Calculated properties

We ran r²SCAN+rVV10 on an isolated slab with 8 metal-atom layers built from bulk ferroelectric Pca21 ZrO2 in the (101) orientation (polar direction c, surface excess of 1 O per 37 Å² on each side, as peroxo species) (remark: not checked against measurements; it may have no barrier to the lower form; only metastable) and found that its effective co-ordination number of cation layer 7, counting inwards from the face with positive bound polarisation charge is 6.0 and its effective co-ordination number of cation layer 8, counting inwards from the face with positive bound polarisation charge is 5.5.